DFT results

| crystal | system | functional | remark | work function after adsorption [eV] |
|---|---|---|---|---|
| clean (0001) surface of ruthenium | intact adsorbed NF3, coverage 0.99 per nm² | r2SCAN on r2SCAN+rVV10 geometries | at best metastable, as a reacted form is lower | 5.00 |
| Mo(110), with half a layer of O in threefold hollows (2×1) | intact adsorbed SiH3(NiPr2), coverage 0.89 per nm² | r2SCAN on r2SCAN+rVV10 geometries | at best metastable, as a reacted form is lower | 4.13 |